| formula | space group | case | measured | method | remark | result |
|---|---|---|---|---|---|---|
| hexagonal ZnSe | P6₂22 | - | ZnSe (F-43m): thermal conductivity = 18 W/(m K) (polycrystal, CVD), thermal conductivity = 18 W/(m K) (300 K, CVD material) | r2SCAN+rVV10 | - | a-axis lattice thermal conductivity at 300 K (r2SCAN, phonon BTE) 5.63 W/m-K; lattice thermal conductivity along the b axis at 300 K (BTE, r2SCAN) 5.63 W/m-K; lattice thermal conductivity κL in the c direction at 300 K from the phonon BTE with the r2SCAN functional 5.93 W/m-K; cutoff MFP giving half of the total lattice thermal conductivity at 300 K by the BTE with the r2SCAN meta-GGA 74.3 nm; κL (avg., isotopically pure, 300 K, r2SCAN-BTE) 5.83 W/m-K; 4ph scattering rate Γ_4ph normalised by the total rate for heat-carrying modes at 300 K (BTE with r2SCAN force constants) 9.2 % |
| orthorhombic ZnLa₆Si₂ | Ama2 | - | - | r2SCAN meta-GGA | - | crystal density 6.05 g/cm^3; energy relative to competing phases 15 meV per atom; cohesive energy Ec 4.29 eV/atom; total DOS at the Fermi energy 0.98 per eV per atom |
| delta-SnAu | P6₃/mmc | - | - | Eliashberg theory (on r2SCAN's linear response, with PBEsol's spin-orbit correction) | - | product λ⟨ω²⟩ of EPC constant and mean square phonon frequency in r2SCAN, with any SOC correction 43 meV²; ω_log 6.8 meV |
| tetragonal BeAg₂GeSe₄ | I4̄ | - | - | r2SCANh | without LO-TO splitting | ω_max(Γ) 467 cm⁻¹ |
| orthorhombic PtEr₃ | Pnma | - | - | r2SCAN meta-GGA | 4f moments left out; the magnetic order is undecided | magnetic moment 0.10 μB/atom |
| hexagonal Nb₂CaN₃ (112̄0) surface | P6₃/mcm | - | - | r2SCAN meta-GGA | - | specific surface energy 1.82 J/m^2 |
| MgHgZn2S4 | I-4 | - | - | DD-r2SCANH with spin-orbit coupling | - | DD-r2SCANH minimum direct gap minus fundamental gap 0.00 eV |
| trigonal CdMg₄Se₅ (101̄0) surface | P3m1 | - | - | r2SCAN meta-GGA | - | specific surface energy 0.47 J/m^2 |
| tetragonal Al₂SiTe | I4̄2d | - | - | Boltzmann equation in r2SCAN+rVV10 | - | fractional contribution of intermode tunnelling to κph at T = 300 K from the phonon Boltzmann equation in r2SCAN 0.68 %; r2SCAN Boltzmann-transport lattice thermal conductivity anisotropy (highest/lowest direction) at 300 K 1.11; minimum over directions of the lattice thermal conductivity κl at 300 K from r2SCAN Boltzmann transport 14.95 W/m-K; average frequency-normalised phonon linewidth at 300 K (Boltzmann transport, r2SCAN) 0.68 %; average lattice thermal conductivity at 300 K (r2SCAN+rVV10) 16.1 W/m-K |
| Ca2Ge7O16 | P-4b2 | - | - | r2SCAN meta-GGA | - | magnetic moment 0.00 μB/atom |
| tetragonal TiCeGe | I4/mmm | - | - | r2SCAN meta-GGA | - | V/N 22.9 Å^3/atom |
| cubic Ga₂Fe₆B | Fm3̄m | - | - | r2SCAN meta-GGA | - | magnetic moment 1.63 μB/atom |
| chalcopyrite AlCuS₂ | I4̄2d | - | refractive index = 2.4 (chalcopyrite) | an independent-particle absorption spectrum (r2SCAN+rVV10, shifted to HSE06's gap) | - | computed blueshift of the optical absorption onset from the electronic band gap 0.25 eV; 589 nm birefringence 0.018; real part of the complex refractive index at 589 nm 2.48 |
| HgTe | F-43m | (100) surface | - | r2SCAN+rVV10 | - | specific surface energy 0.24 J/m^2 |
| NaSr7Ru2O12 | R32 | - | - | r2SCAN meta-GGA | - | magnetic moment 0.00 μB/atom |
| tetragonal Co₂Fe | I4/mmm | - | - | r2SCAN meta-GGA | - | a* − b* 6.2 |
| monoclinic BiCa₂F | P2₁/c | - | - | r2SCAN+rVV10 | - | bulk modulus K 44 GPa |
| orthorhombic MgGe₂O₅ | Cmcm | - | - | r2SCAN meta-GGA | - | a-axis lattice thermal conductivity at 300 K (r2SCAN, phonon BTE) 6.21 W/m-K; lattice thermal conductivity along the b axis at 300 K (BTE, r2SCAN) 6.87 W/m-K; lattice thermal conductivity κL in the c direction at 300 K from the phonon BTE with the r2SCAN functional 7.02 W/m-K; cutoff MFP giving half of the total lattice thermal conductivity at 300 K by the BTE with the r2SCAN meta-GGA 50.1 nm; κL (avg., isotopically pure, 300 K, r2SCAN-BTE) 6.75 W/m-K; 4ph scattering rate Γ_4ph normalised by the total rate for heat-carrying modes at 300 K (BTE with r2SCAN force constants) 9.4 % |
| monoclinic Pt₆Si₅ | P2₁/m | - | - | r2SCAN meta-GGA | - | width of the spectral range with hyperbolic behavior 0.00 eV; CIELAB chroma C*ab 0.0; L* 76; CIELAB a* 0.00; CIELAB b* 0.0; smallest principal value of ħω_p 1.73 eV |
| monoclinic TiSi₂O₆ | C2/c | - | - | r2SCAN meta-GGA | - | computed E_gap 3.88 eV |
| Fe(SeO3)F | P21/c | - | - | r2SCAN+U | without scattering by spins | lattice thermal conductivity along the a axis at 300 K from the Boltzmann transport equation with r2SCAN+U 4.31 W/m-K; b-axis κL at 300 K from the phonon BTE with r2SCAN+U 3.90 W/m-K; c-axis lattice thermal conductivity at 300 K from the Boltzmann transport equation with r2SCAN+U 5.76 W/m-K; maximum directional κL at 300 K from the r2SCAN+U phonon Boltzmann transport equation 5.77 W/m-K; r2SCAN+U BTE mean phonon thermal conductivity at 300 K neglecting phonon-isotope scattering 4.66 W/m-K |
| rhombohedral ZnHgO₂ | R3̄m | - | - | HSE06 with spin-orbit coupling where it matters, at 300 K | - | valence-band DOS effective mass md* from HSE06 5.48 mₑ; conduction-band DOS effective mass from HSE06 0.40 mₑ |
| orthorhombic In₂CuCa | Cmcm | - | - | phonons alone in r2SCAN, at 300 K | - | electron mean free path λ at 300 K (r2SCAN, with any SOC correction) 14.5 nm; r2SCAN electron-phonon resistivity at 300 K, SOC-corrected where applicable 14.77 μΩ-cm |
| SrS | Pm-3m | (111) surface | - | r2SCAN meta-GGA | - | specific surface energy 0.54 J/m^2 |
| hexagonal GaTmO₃ | P6₃cm | - | - | at 0 K, r2SCAN | - | largest clamped electro-optic coefficient 0.69 pm/V; max. n³r^S/ε (ε parallel to the field) 0.46 pm/V; constant-strain EO figure of merit n³r in the most favorable direction 5.3 pm/V |
| tetragonal scheelite VBiO₄ | I4₁/a | - | - | HSE06 hybrid DFT | - | computed minimum direct band gap 3.37 eV |
| wurtzite-stannite MgCu₂SiSe₄ | - | - | - | Boltzmann equation in r2SCAN | - | fractional contribution of intermode tunnelling to κph at T = 300 K from the phonon Boltzmann equation in r2SCAN 3.62 %; r2SCAN Boltzmann-transport lattice thermal conductivity anisotropy (highest/lowest direction) at 300 K 1.21; minimum over directions of the lattice thermal conductivity κl at 300 K from r2SCAN Boltzmann transport 3.07 W/m-K; average frequency-normalised phonon linewidth at 300 K (Boltzmann transport, r2SCAN) 2.34 %; average κL at 300 K (BTE, r2SCAN) 3.50 W/m-K |
| Gd3CuO6 | P-1 | temperature: 300, grain: 50 | - | Boltzmann equation in r2SCAN+U | - | r2SCAN+U BTE mode-averaged phonon linewidth normalized by frequency at 300 K 2.60 %; relative contribution of phonon coherences to the lattice thermal conductivity at 300 K (BTE, r2SCAN+U) 13.49 % |
| tetragonal GaSrN | P4/nmm | temperature: 100 | - | Boltzmann equation in the hybrid HSE06 | - | phonon ⟨Γ/ω⟩ at 100 K (HSE06, BTE) 0.58 %; ratio of coherences' conductivity κC to total lattice thermal conductivity at 100 K (Boltzmann equation, HSE06) 0.38 % |
| M-type Ga₁₂BaO₁₉ | - | - | - | r2SCAN+rVV10 | - | bulk modulus K 200 GPa |
| DyIr2Si2 | P4/nmm | - | - | r2SCAN meta-GGA | - | ħω_p (r²SCAN) 4.19 eV; ρ(300 K) for 8 nm × 8 nm wire from r2SCAN 43.1 μΩ-cm; electrical resistivity due to phonon scattering at 77 K, calculated with Ziman's formula and the r2SCAN functional 7.60 μΩ-cm; r2SCAN Drude scattering time τ at 300 K 6.7 fs; temperature coefficient of the phonon-limited resistivity at 300 K in r2SCAN 0.362 % per K; maximum-to-minimum directional resistivity ratio from the r²SCAN functional 3.75 |
| Ti6O | P-31c | (2-1-12) surface | - | r2SCAN meta-GGA | - | electron work function 3.99 eV |